Crystal & Space group & Functional & Remark & Mixing energy relative to NbTi2Te6 and NbTi2Se6 in the C2/m structure [meV per atom] \\
\hline
Ti2NbTeSe5 & Cm, #8 & r2SCAN+SOC & doubtful: it includes the strain energy of another functional's geometry & 2.870 \\